When a regular Si-Si bond near the SiO2/Si(001) interface (model 2) (site bonded to 2 O + 2 Si, 1.9 Å into Si from interface 1) is calculated with DFT-HSE06 (remark: one site in one model), the shortest distance across the site, Si-Si (charge state 0) is 2.44 Å.